DFT results

1. strontium copper germanide (SrCuGe) (space group P63/mmc, #194): r2SCAN cell volume per atom 23.4 A^3/atom